Calculations on VMo12Si23 (P1) with r2SCAN yield a bulk modulus B of 219 GPa.
With r2SCAN, we obtain for MgO4Te (P2_1/c) a density of 5.36 g/cm3, a formation energy ΔEcp relative to the most competing phases of -53 meV atom⁻¹ and a cohesive energy of 4.33 eV/atom.
With r2SCAN, we obtain for the Ga5W2(201) surface (P4/mbm) (remark: on the Ga side of (201), O next to W, H to Ga and W) an activation barrier Ea for H2O(ads) dissociation calculated with the r2SCAN functional of 0.93 eV, a r²SCAN barrier height Eb for dissociative chemisorption of gaseous H2O of 0.16 eV, a DFT-r2SCAN energy of side-by-side H2O dissociation products of -0.82 eV and a H2O dissociation TS energy (r2SCAN) of 0.164 eV.
With r2SCAN+U, we obtain for CrMo15O48Y16 (P-1) a formation energy per atom of -3.0 eV/atom.
With r2SCAN, we obtain for the (013) surface of Mg4NiPb (Immm) (no spin) a surface energy of 0.7 J/m².
With r2SCAN, we obtain for α-Na2PtO3 (C2/c) a density of 7.18 g/cm3, a formation energy ΔEcp relative to the most competing phases of 6 meV atom⁻¹ and a cohesive energy of 4.05 eV/atom.
Calculations on Ag7Cr8NaS32Zr8 (Fmm2) with r2SCAN yield a modulus of rigidity of 25 GPa and a modulus of elasticity in tension of 68 GPa.
Calculations on AgLaS3Sr (Pnma) (elements: metals) with r2SCAN yield a minimum site-exchange energy of two unlike atoms of 0.21 eV.
Calculations on InB15As8P8 (C2) with r2SCANh yield a formation energy per atom of -0.2 eV/atom.
Calculations on Li3NbO4 (I-43m) with HSE06 yield a net spin moment of 0.0 μB per atom.
Calculations on TaMoO5 (C2/c) with r2SCAN+U yield a density of 6.98 g/cm3 and a formation energy ΔEcp relative to the most competing phases of 58 meV atom⁻¹.
When Zr2Si (I4/mcm) is measured, the formation enthalpy is -208.36 kJ/mol (298 K). Calculations on Zr2Si (I4/mcm) with PBEsol yield a formation energy per atom of -0.8 eV/atom.
With RPBE, we obtain for the Heusler Co2FeGe(110) surface (remark: on (110), C next to Co and Fe, O to Co, Fe and Ge) a DFT-RPBE energy of side-by-side CO dissociation products of -0.32 eV.
Calculations on Ga2S5Te (P1) with r2SCAN+rVV10, without spin-orbit coupling, averaged at 300 K, over all directions yield an average hole effective mass of 1.92 m0.
With PBEsol, we obtain for Hf3S6Sc (C2/m) a formation energy per atom of -1.7 eV/atom.
With r2SCAN, we obtain for VPd2 (Immm) a density of 10.12 g/cm3, a formation energy ΔEcp relative to the most competing phases of -48 meV atom⁻¹, a cohesive energy of 4.60 eV/atom and a Fermi-level density of states of 0.63 per eV per atom.